First-principles data

We ran PET-OMat-S (machine-learned potential) on ordered Sn1.5Si3.5C [Cm, monoclinic] and found that its G_VRH is 29.03 GPa, its Hill Young's modulus EH is 73.45 GPa, its maximum phonon frequency at Γ (simulation cell) is 757.3 1/cm, its VRH Poisson's ratio is 0.265, its longitudinal sound speed in the polycrystalline material is 4.627 km/s and its polycrystalline transverse sound velocity is 2.617 km/s.
We ran r²SCAN+rVV10 on Ni5O8 [C2/m] (remark: not the ground state) and found that its theoretical energy gap is 0.43 eV.
When a neutral Y antisite on the I site (site 3 of 5) in CoY6I10 [P-1, triclinic] (34 atoms per supercell, pure elements as reference) is calculated with r2SCAN meta-GGA, the defect formation energy is 4.46 eV.
We ran SevenNet-l3i5 (machine-learned potential) on Rh4Ir5 [Immm, orthorhombic] and found that its atomic volume is 14.5 Å³/atom.
We ran HSE06 hybrid DFT on a neutral Sn antisite on the Bi site in BiSnBa2O6 [Fm-3m, cubic] (40-atom supercell) and found that its mean density of states in a window of roughly ±0.4 eV centred on EF is 0.081 states/eV per atom.
We ran HSE12s on the (100) Cu3NiPt2 surface [C2/m, monoclinic] (15.6 Å thick layer) (remark: doubtful: it includes the strain energy of another functional's geometry) and found that its E_surf is 1.75 J/m2.
We ran AM05 on In substituting for Nb in fergusonite YNbO4 [C2/c] (1 in 4) and found that its total spin moment per cell is 2 Bohr magnetons and its highest spin magnetic moment among all atomic sites is 0.493 Bohr magnetons.
When Sc2ZrAl6 [P6/mmm] is calculated with PET-MAD-S 1.6 (machine-learned potential), the B0 is 88 GPa.
When a neutral Sn antisite on the Pd site in Sn4PdRhCa2 [Amm2, orthorhombic] (32-atom supercell) is calculated with optB88-vdW, the mean density of states in a window of roughly ±0.4 eV centred on EF is 0.397 states/eV per atom.
When the (010) SnSi3CGe3 surface [Amm2, orthorhombic] (8.2 Å thick layer) is calculated with r2SCAN meta-GGA (remark: doubtful: it includes the strain energy of another functional's geometry), the E_surf is 0.41 J/m2.
When Zn substituting for Ta in 1T-TaS2 [P-3m1] (25% Zn) is calculated with rVV10, the mean density of states in a window of roughly ±0.4 eV centred on EF is 0.287 states/eV per atom.
When Al4CuAg2Ir [P3m1, trigonal] is calculated with DFT-LDA (remark: doubtful: it includes the strain energy of another functional's geometry), the heat of formation is -0.31 eV atom⁻¹.
When the (001) GaInCa3 surface [Cmcm, orthorhombic] (5.3 Å thick layer) is calculated with HLE17, the work function φ is 3.22 eV.
When the (11-20) surface of Cr2RhN [R3m] (6.7 Å film) is calculated with r2SCAN meta-GGA, the mean density of states in a window of roughly ±0.2 eV centred on EF is 0.784 states/eV per atom and the spin polarisation in the vicinity of the Fermi level is 42.25 %.
We ran MGGAC on Pd25Ge9 [P-3, trigonal] and found that its mean density of states in a window of roughly ±0.4 eV centred on EF is 0.411 states/eV per atom.
When vanadium on the Cu site in chalcopyrite GaCuTe2 (sublattice concentration 1/10) is calculated with r2SCAN meta-GGA, the total spin moment per cell is 4 Bohr magnetons and the highest spin magnetic moment among all atomic sites is 2.896 Bohr magnetons.